According to r2SCAN meta-GGA, Cl on Se's site next to Cl on Se's site in 2H-WSe2 [P63/mmc] (2H polytype, at the measured lattice, charge -1, C2v but nearly D3h symmetry) has an average Cl–W distance over 3 neighbors for the second of the defect's two Cl atoms of 2.549 Å, an average Cl–W bond length over 3 bonds to one of the two Cl atoms in the defect of 2.548 Å and a net spin magnetic moment of 1 μB.